Within EAM (force field), the Ti-Ni-Pt compound TiNi4Pt5 (P4/mmm) is found to have a G_VRH of 51.57 GPa, a Hill Young's modulus EH of 142.5 GPa, a C11 of 295.2 GPa, a C12 of 149.6 GPa, a C13 of 184.9 GPa and a C33 of 204.7 GPa.